Relaxed structures from a DFT study of C2H4 adsorbed on bare In0.5Ga0.5As(110)

They can include metastable forms and reference structures, such as a clean host or a free molecule. Learned potentials proposed many of the starting structures, and made any amorphous part.

A slab (As30C2Ga15H4In15), relaxed in r2SCAN+rVV10 with the first 24 atoms held:
66
Lattice="10.1604 0 0 -0.0606 14.3474 0 0 0 30" pbc="T T F"
As 9.29 2.441 5
As 2.495 7.223 5.001
As 5.863 12.005 5.002
As 2.868 0.101 5.187
As 6.235 4.884 5.186
As 9.6 9.665 5.185
In 0.324 0.246 5.726
In 3.692 5.027 5.726
In 7.057 9.808 5.729
Ga 7.025 2.679 5.833
Ga 0.23 7.46 5.834
Ga 3.598 12.243 5.835
As 5.894 1.146 7.337
In 0.028 3.471 7.277
As 9.26 5.927 7.338
In 3.393 8.253 7.279
As 2.467 10.711 7.339
In 6.761 13.036 7.279
Ga 3.418 1.101 7.382
Ga 6.785 5.884 7.382
Ga -0.008 10.668 7.379
As 2.648 3.445 7.492
As 6.013 8.226 7.495
As 9.381 13.01 7.493
As 5.928 4.762 9.434
As 9.291 9.556 9.435
As 2.499 14.332 9.439
In 6.849 2.303 9.488
As 9.473 2.265 9.527
Ga 3.444 4.687 9.484
In 0.053 7.1 9.477
As 2.676 7.053 9.533
Ga 6.807 9.477 9.481
As 6.044 11.841 9.537
In 3.418 11.876 9.488
Ga 0.014 14.247 9.499
As 2.539 3.516 11.472
As 5.895 8.298 11.465
As 9.28 13.105 11.507
As 6.077 1.021 11.641
Ga 0.075 3.45 11.574
As 9.439 5.794 11.61
Ga 3.431 8.241 11.587
As 2.637 10.585 11.635
Ga 6.819 13.025 11.589
In 3.446 1.059 11.696
In 6.814 5.847 11.684
In 0.009 10.641 11.689
Ga 7.142 2.616 13.131
Ga 0.336 7.36 13.118
Ga 3.687 12.173 13.141
In 3.67 5.039 13.233
In 7.029 9.806 13.23
In 0.24 0.199 13.404
As 9.487 2.631 13.762
As 2.673 7.381 13.78
As 6.035 12.148 13.771
As 9.497 9.404 13.949
As 6.141 4.662 13.962
As 2.724 14.231 13.965
H 9.409 12.073 15.055
H 7.88 13.998 15.262
C 9.695 12.968 15.601
C 8.867 14.015 15.716
H 0.505 12.953 16.083
H 9.194 0.543 16.296

A slab (As30C2Ga15H4In15), relaxed in r2SCAN+rVV10 with the first 24 atoms held:
66
Lattice="10.1604 0 0 -0.0606 14.3474 0 0 0 30" pbc="T T F"
As 9.29 2.441 5
As 2.495 7.223 5.001
As 5.863 12.005 5.002
As 2.868 0.101 5.187
As 6.235 4.884 5.186
As 9.6 9.665 5.185
In 0.324 0.246 5.726
In 3.692 5.027 5.726
In 7.057 9.808 5.729
Ga 7.025 2.679 5.833
Ga 0.23 7.46 5.834
Ga 3.598 12.243 5.835
As 5.894 1.146 7.337
In 0.028 3.471 7.277
As 9.26 5.927 7.338
In 3.393 8.253 7.279
As 2.467 10.711 7.339
In 6.761 13.036 7.279
Ga 3.418 1.101 7.382
Ga 6.785 5.884 7.382
Ga -0.008 10.668 7.379
As 2.648 3.445 7.492
As 6.013 8.226 7.495
As 9.381 13.01 7.493
As 5.927 4.763 9.434
As 9.293 9.556 9.435
As 2.5 14.332 9.44
In 6.848 2.303 9.487
As 9.472 2.264 9.527
Ga 3.443 4.686 9.485
In 0.053 7.1 9.477
As 2.677 7.053 9.533
Ga 6.808 9.477 9.482
As 6.043 11.84 9.537
In 3.418 11.875 9.488
Ga 0.016 14.248 9.496
As 2.538 3.515 11.473
As 5.895 8.3 11.466
As 9.279 13.102 11.499
As 6.074 1.021 11.639
Ga 0.074 3.448 11.574
As 9.438 5.792 11.608
Ga 3.431 8.242 11.588
As 2.64 10.588 11.639
Ga 6.818 13.026 11.588
In 3.443 1.058 11.7
In 6.814 5.848 11.684
In 0.012 10.64 11.691
Ga 7.14 2.615 13.129
Ga 0.336 7.358 13.116
Ga 3.69 12.176 13.147
In 3.67 5.039 13.233
In 7.03 9.81 13.23
In 0.235 0.195 13.397
As 9.483 2.627 13.762
As 2.672 7.38 13.78
As 6.04 12.155 13.776
As 9.499 9.401 13.949
As 6.14 4.661 13.962
As 2.717 14.23 13.97
H 9.066 12.102 14.968
H 7.935 14.231 15.445
C 9.565 12.892 15.519
C 8.951 14.052 15.781
H 0.404 12.677 15.88
H 9.485 0.484 16.368

A slab (As30C2Ga15H4In15), relaxed in r2SCAN+rVV10 with the first 24 atoms held:
66
Lattice="10.1604 0 0 -0.0606 14.3474 0 0 0 30" pbc="T T F"
As 9.29 2.441 5
As 2.495 7.223 5.001
As 5.863 12.005 5.002
As 2.868 0.101 5.187
As 6.235 4.884 5.186
As 9.6 9.665 5.185
In 0.324 0.246 5.726
In 3.692 5.027 5.726
In 7.057 9.808 5.729
Ga 7.025 2.679 5.833
Ga 0.23 7.46 5.834
Ga 3.598 12.243 5.835
As 5.894 1.146 7.337
In 0.028 3.471 7.277
As 9.26 5.927 7.338
In 3.393 8.253 7.279
As 2.467 10.711 7.339
In 6.761 13.036 7.279
Ga 3.418 1.101 7.382
Ga 6.785 5.884 7.382
Ga -0.008 10.668 7.379
As 2.648 3.445 7.492
As 6.013 8.226 7.495
As 9.381 13.01 7.493
As 5.926 4.772 9.437
As 9.294 9.551 9.438
As 2.5 14.328 9.435
In 6.847 2.317 9.477
As 9.471 2.271 9.532
Ga 3.441 4.695 9.48
In 0.05 7.093 9.487
As 2.676 7.058 9.537
Ga 6.809 9.466 9.497
As 6.044 11.829 9.528
In 3.421 11.869 9.489
Ga 0.016 14.252 9.485
As 2.529 3.518 11.465
As 5.912 8.32 11.499
As 9.271 13.08 11.473
As 6.071 1.01 11.608
Ga 0.064 3.459 11.587
As 9.434 5.805 11.638
Ga 3.451 8.244 11.588
As 2.645 10.586 11.641
Ga 6.807 13.014 11.576
In 3.447 1.067 11.685
In 6.806 5.857 11.692
In 0.014 10.622 11.699
Ga 7.129 2.576 13.116
Ga 0.323 7.393 13.146
Ga 3.712 12.181 13.129
In 0.303 0.257 13.233
In 3.663 5.028 13.23
In 6.967 9.76 13.396
As 9.466 2.599 13.779
As 2.673 7.373 13.776
As 6.056 12.191 13.763
As 6.133 4.619 13.95
As 9.51 9.447 13.969
As 2.712 14.227 13.962
H 5.661 7.327 14.96
C 6.184 8.103 15.51
H 4.578 9.472 15.466
C 5.594 9.272 15.788
H 7.183 7.866 15.856
H 6.089 10.04 16.372

A slab (As30C2Ga15H4In15), relaxed in r2SCAN+rVV10 with the first 24 atoms held:
66
Lattice="10.1604 0 0 -0.0606 14.3474 0 0 0 30" pbc="T T F"
As 9.29 2.441 5
As 2.495 7.223 5.001
As 5.863 12.005 5.002
As 2.868 0.101 5.187
As 6.235 4.884 5.186
As 9.6 9.665 5.185
In 0.324 0.246 5.726
In 3.692 5.027 5.726
In 7.057 9.808 5.729
Ga 7.025 2.679 5.833
Ga 0.23 7.46 5.834
Ga 3.598 12.243 5.835
As 5.894 1.146 7.337
In 0.028 3.471 7.277
As 9.26 5.927 7.338
In 3.393 8.253 7.279
As 2.467 10.711 7.339
In 6.761 13.036 7.279
Ga 3.418 1.101 7.382
Ga 6.785 5.884 7.382
Ga -0.008 10.668 7.379
As 2.648 3.445 7.492
As 6.013 8.226 7.495
As 9.381 13.01 7.493
As 5.927 4.762 9.434
As 9.293 9.556 9.435
As 2.5 14.332 9.44
In 6.848 2.303 9.488
As 9.472 2.264 9.527
Ga 3.443 4.686 9.485
In 0.053 7.1 9.477
As 2.677 7.053 9.533
Ga 6.808 9.477 9.481
As 6.044 11.841 9.537
In 3.418 11.876 9.488
Ga 0.015 14.248 9.497
As 2.538 3.516 11.472
As 5.895 8.3 11.466
As 9.28 13.104 11.502
As 6.074 1.021 11.64
Ga 0.074 3.449 11.574
As 9.438 5.793 11.608
Ga 3.431 8.242 11.587
As 2.639 10.587 11.638
Ga 6.819 13.026 11.588
In 3.443 1.058 11.699
In 6.814 5.848 11.684
In 0.011 10.64 11.69
Ga 7.141 2.616 13.129
Ga 0.336 7.359 13.116
Ga 3.69 12.175 13.145
In 3.67 5.039 13.233
In 7.03 9.809 13.23
In 0.236 0.197 13.401
As 9.485 2.629 13.761
As 2.673 7.381 13.78
As 6.039 12.153 13.775
As 9.499 9.402 13.949
As 6.14 4.662 13.962
As 2.719 14.23 13.969
H 9.201 12.086 14.998
H 7.894 14.142 15.358
C 9.609 12.925 15.553
C 8.9 14.044 15.751
H 0.439 12.793 15.973
H 9.347 0.52 16.341
